First-principles data

When SmMnSbO in P4/nmm (transition: Néel) is calculated with r2SCAN fit to orders, the Curie-Weiss temperature from energy mapping is -1703 K.